Calculated properties

isolated Zn adatom at the A-type step (square microfacet) of Pd(111) / DFT-PBEsol / distance to the nearest Pd atom (at the step's foot): 2.49 Å / Bader charge (at the step's foot): 0.43 e / magnitude of its Hirshfeld spin moment (at the step's foot): 0.00 μB